{"formula": "Ti6AgSb2", "sg": "P-62m", "xc": "r2SCAN meta-GGA", "number of electrons in occupied 3d states per Ti atom": 3.0, "occupied Ti 3d band center relative to the Fermi level [eV]": -1.32, "number of electrons in occupied 4d states per Ag atom": 9.6, "occupied Ag 4d band center relative to the Fermi level [eV]": -6.05, "number of electrons in occupied 5s states per Sb atom": 1.5, "occupied Sb 5s band center relative to the Fermi level [eV]": -10.45}
{"formula": "IrNb2Ti", "sg": "Ama2", "xc": "r2SCAN meta-GGA", "absorption cross section per unit volume of a small sphere in water from 400 to 700 nm [μm²/μm³]": 10, "absorption cross section per unit volume of a small sphere in water from 700 to 1350 nm [μm²/μm³]": 2.9}